Simulation summary

Zn6S2Se3Te (Pm, No. 6) by DFT-PBEsol -> calculated Eg 0.90 eV
Zn4Ir4MgLi3 (Cm, No. 8) by hybrid DFT (HSE06) -> calculated Eg 0.00 eV
Al2GaSb3 (P3m1, No. 156), ordered P3m1 structure with 17% unlike-atom pairs by DFT (LDA) -> calculated Eg 0.41 eV
ScLuH2Br4 (P-62m, No. 189) by HSE06+D3 -> calculated Eg 3.99 eV
Ga6InN4As3 (R3m, No. 160), (0001) plane strained biaxially by +1%, remaining dimensions unchanged by DFT (r2SCAN) -> calculated Eg 0.00 eV
NaLiGeTeO6 (R3), +2% biaxial strain in the (0001) plane by r2SCAN-L -> calculated Eg 3.22 eV
Au2CaGeS2Se2 (C2, No. 5), (100) plane strained biaxially by +2.4% by rev-vdW-DF2 -> calculated Eg 0.79 eV
Pb5Mg2Se2Te5 (R3m, No. 160) by hybrid DFT (HSE06) -> calculated Eg 0.58 eV
Bi4Te4SeS (P2/m), -2.25% uniaxial strain along [010], other dimensions held by evGW@r2SCAN -> calculated Eg 0.69 eV
HCoOCl (P63mc, No. 186), AFM ↑↓↑↓ by B3LYP (remark: doubtful) -> calculated Eg 2.28 eV
BaSrNiVO6 (F-43m) by DFT-PBEsol (remark: doubtful) -> calculated Eg 0.00 eV
La2NiO4 (I4/mmm), +1.8% shear strain between [100] and [001] by vdW-DF-cx (remark: not the ground state) -> calculated Eg 0.00 eV; vs experimental value: unstrained La2NiO4 (K2NiF4 type, I4/mmm): band gap 4.0 eV
Pt2TiSe4Te2 (Cm, No. 8), cell parameters taken from ZrPt2Se4Te2 by HSE06+D3(BJ) -> calculated Eg 0.32 eV
HfCu2Cs2Se4 (P2, No. 3), ordered C222 structure with 50% unlike-atom pairs by DFT (r2SCAN) -> calculated Eg 1.60 eV
1T-platinum disulfide, (10-10) plane strained biaxially by +3% by DSH -> calculated Eg 1.19 eV; vs experimental value: unstrained PtS2 (P-3m1): band gap 0.95 eV (layer-type structure)
SiSSe (P21/c), -2% uniaxial strain along [001] by HSE06+D3 -> calculated Eg 3.84 eV